First-principles data

Calculations on the recoil ejection of HfCl from the surface of aminated monoclinic HfO2(001), with 3.8 bridging NH2 and 3.8 bridging OH per nm², then modified (NH2 replaced by Cl: 3.8 per nm²) (kick along the outward normal to the group HfCl as a whole with ligands that it shared with its neighbours, which has 5 Hf-O and 1 Cl-Hf bonds to the surface and whose Hf lies 2.26 Å below the highest atom, 1.06 nm² cell at 0 K, one trajectory after a recoil of 14.53 eV, the departing fragment being the kicked atoms with any ligands that hung on them, less any that have broken away) with r²SCAN molecular dynamics (remark: may be off, as the trajectory didn't conserve energy well) yield a restoring (binding) force on the ejecting fragment at 14.8 fs of 5.69 eV/Å, a restoring (binding) force on the ejecting fragment at 31.3 fs of 5.99 eV/Å, a restoring (binding) force on the ejecting fragment at 49.3 fs of 5.30 eV/Å, a restoring (binding) force on the ejecting fragment at 71.8 fs of 4.15 eV/Å, a restoring (binding) force on the ejecting fragment at 98.8 fs of 1.82 eV/Å and a restoring (binding) force on the ejecting fragment at 132.25 fs of 0.98 eV/Å.